compound & symmetry & case & method & remark & result \\
\hline
C$_{18}$H$_{18}$Br$_{2}$N$_{2}$ & No. 14 & N vacancy & HSE06 & - & transition level above valence band (+1/0) 1.06 eV; transition level below conduction band (+1/0) 3.09 eV \\
BiCuOSe & No. 129 & neutral Se vacancy, Se-rich & r2SCAN & - & defect formation energy 2.60 eV \\
BaPtTeO$_{6}$ (11-22) & No. 149 & top layer O, then 2 O & r2SCAN & - & work function 5.97 eV \\
Sr$_{2}$ZnN$_{2}$ & No. 139 & Li replacing Sr, Δμ at the growth limit of lowest defect ΔH$_{f}$ & r²SCAN with HSE06 band edges & - & formation energy with Fermi level in mid gap 1.95 eV \\
Ti$_{2}$Ir$_{9}$Zn & No. 123 & neutral Ti vacancy, Ti-rich & r2SCAN & - & unrelaxed formation energy 5.83 eV; change of net moment 0.0 μB \\
Cu$_{2}$As & No. 129 & - & r2SCAN & - & nearest neighbours (Cu–As) 2.42 Å \\
Zr$_{3}$O$_{3}$N$_{2}$ & No. 8 & interstitial H, Δμ at the growth limit of lowest defect ΔH$_{f}$ & r²SCAN with HSE06 band edges & - & formation energy with Fermi level in mid gap 0.71 eV \\
SrCa(CO$_{3}$)$_{2}$ & No. 26 & La replacing Ca & r²SCAN with HSE06 band edges & further charges may be stable & emission width at 300 K (hole capture at charge -1) 1.00 eV \\